DFT results

compound & theory & remark & downhill hop rate across the step edge, per path, 25 °C [s⁻¹] & downhill hop rate across the step edge, per path, 100 °C [s⁻¹] & downhill hop rate across the step edge, per path, 250 °C [s⁻¹] & downhill hop rate across the step edge, per path, 400 °C [s⁻¹] \\
\hline
lone Al adatom on stepped Cu(111) at the B step (triangular microfacet) & transition-state theory on PBEsol with r2SCAN+rVV10's prefactor & the same calculation in r2SCAN+rVV10 missed its lab check on barriers; the adatom is metastable, as it's lower once it enters or rearranges the surface & 7500 & 410000 & 4e+07 & 5.1e+08 \\